{"formula": "amorphous SiO2 with 4.1 F per nm²", "case": "C atom (bonded to 2 N, and to Si of the surface) of intact adsorbed 1,3-dimethylimidazol-2-ylidene, coverage 0.69 per nm²", "xc": "r2SCAN+rVV10", "remark": "one small patch, and a learned potential made the glass; the surface is metastable, as it has a lower form", "C-N bond length (min) [angstrom]": 1.35, "max. C-N bond distance [angstrom]": 1.36, "adsorbate–surface C–Si bond length [angstrom]": 2.01, "height above the topmost non-hydrogen atom of the adsorbate-free surface [angstrom]": -1.4}